The reaction Hf(MeCp)2Me(OMe) → Hf(MeCp)2(OMe)* + Me* (Hf(MeCp)2Me(OMe) = methoxo(methyl)bis(methylcyclopentadienyl)hafnium) at a full inhibitor layer of butanal (bound by butanal → C4H7O* + ½ H2; 3.8 per nm²) on bare Ru(0001) slab (10 Pa gas pressure, 1.57 nm² cell) was studied in transition-state theory on r2SCAN+rVV10 (remark: not checked against measurements; a product has no bond to the surface, and might desorb; the product can fall back, so it assumes a further step that takes 1 s; with estimated vibrations), where its log10 of the net rate per site in s⁻¹ at 150 °C, ignoring competing reactions equals -16.1, its log10 of the net rate per site in s⁻¹ at 250 °C, ignoring competing reactions equals -16.4 and its log10 of the net rate per site in s⁻¹ at 350 °C, ignoring competing reactions equals -16.6.
Within r2SCAN, an O atom (bonded to 1 In, 2 Ga and 1 Zn at 1.85 to 2.19 Å) in amorphous InGaZnO_x (In/Ga/Zn molar ratio 1/2/1) (sample 2, generated by quenching, no defect introduced) (remark: such values missed their lab check; a learned potential made the glass; the sign means little, as η is near 1) is found to have a ¹⁷O QCC (C_Q) of 3.00 MHz and an EFG asymmetry parameter η of 0.99.
Within r2SCAN+rVV10, the reaction O-H* + MoCl5 → O-MoCl4* + HCl at a full inhibitor layer of methanesulfonic acid (bound by MeSO3H + OH* → CH3SO3* + H2O; 3.4 per nm²) on amorphous SiO₂ with 4.1 OH per 100 Å² of surface (surface cell area 1.45 nm²) (remark: one patch of a glass that a learned potential made; the slab has a lower form) is found to have a transition-state H–Cl distance (reacting atoms) of 1.41 Å, a transition-state Mo–O distance (reacting atoms) of 2.11 Å, a transition-state O–H distance (reacting atoms) of 1.41 Å and a transition-state Mo–Cl distance (reacting atoms) of 2.62 Å.
Liᵢ in β-SiC (defects of charge +1, ignoring scattering from mobile carriers) was studied in HSE06 (partly with r2SCAN force constants) + T-matrix and Boltzmann transport (remark: the same calculation in r2SCAN missed its lab check on dopants that give free carriers; the defect's scattering is probably a little low; may not be converged in the phonon mesh), where its phononic thermal conductivity at room temperature with 1 × 10¹⁷ defects per cubic centimeter equals 541 W m⁻¹ K⁻¹, its lattice thermal conductivity κL (300 K, 1e18 defects/cm³) equals 539 W m⁻¹ K⁻¹, its phonon contribution to the thermal conductivity at room temperature with 1 × 10¹⁹ defects per cm³ equals 520 W m⁻¹ K⁻¹, its κL at room temperature with 1 × 10²⁰ defects/cm³ equals 415 W m⁻¹ K⁻¹ and its κL at room temperature with 1 × 10²¹ defects/cm³ equals 238 W m⁻¹ K⁻¹.